α-Al2O3, substitutional scandium impurity at the aluminum site (ScAl), charge 0, atom: Al with 6 O at 1.86 to 1.97 Å, 3.7 Å from the defect by r²SCAN ΔSCF (remark: such values missed their lab check, which had only other elements) => Al 2p core-level shift relative to the perfect crystal 0.04 eV, initial-state contribution to the Al 2p core-level shift relative to the perfect crystal 0.05 eV, screening contribution to the Al 2p binding-energy shift with respect to the pristine crystal -0.01 eV